compound & symmetry & system & theory & remark & result \\
\hline
Ga$_6$SbBi$_5$ & No. 25 & +1.6% uniaxial deformation along [100] & DFT-LDA & - & average DOS within approximately ±0.4 eV of the Fermi level 0.107 states/eV per atom \\
HfTi$_2$Ni$_3$Sn$_3$ & No. 44 & +0.8% uniaxial deformation along [001] & SevenNet-0+D3(BJ) (machine-learned potential) & - & total energy per atom referenced to zero strain 0.521 meV atom⁻¹; uniaxial stress (tension positive) 1.184 GPa \\
ZrTi$_2$S$_6$ & No. 164 & lattice fixed to that of ZrSn$_2$S$_6$ & HSE06 hybrid DFT & doubtful: the step to a band edge, which was taken from another method's bands, may not hold here & computed energy gap 1.16 eV \\
CoGe2 & Cmce & +1% biaxial strain in the (001) plane, other dimensions held & PET-MAD-S 1.6 (machine-learned potential) & - & total energy per atom referenced to zero strain 2.469 meV atom⁻¹; mean in-plane stress σ$_∥$ (positive = tensile) 2.780 GPa \\
Sc2PCl3 & P4/mmm & - & PW91 & - & mean atomic volume 22.9 Å³/atom \\
Y$_2$Sc$_2$GaN$_5$ & No. 160 & under biaxial strain of -1% in the (0001) plane & DFT (PBEsol) & - & mean atomic volume 11.9 Å³/atom \\
SnRuSr$_2$O$_6$ & P4/mmm & - & MACE-MPA-0 (machine-learned potential) & without LO-TO splitting & highest Γ-point phonon frequency 724 cm-1 \\
In$_6$PAs$_5$ & No. 156 & - & DFT (PBEsol) & - & mean atomic volume 27.7 Å³/atom \\
SnSi$_2$Ge$_3$ & No. 8 & Cm site ordering, fraction of unlike pairs = 50% & DFT (PBEsol) & - & mean atomic volume 23.6 Å³/atom \\
Mn$_3$ZnO$_4$ & No. 166 & - & DFT (PBEsol) & - & heat of formation -1.24 eV per atom \\
TiPdSi$_2$ & No. 26 & uniaxial strain ∥ [001]: -3.6%, transverse dimensions constant & DFT (PBE) & - & average DOS within approximately ±0.2 eV of the Fermi level 0.407 states/eV per atom; total energy per atom referenced to zero strain 9.951 meV atom⁻¹; uniaxial stress (tension positive) -6.207 GPa \\
YGaO$_3$ & No. 12 & - & MACE-MPA-0 (machine-learned potential) & - & heat of formation -2.87 eV per atom \\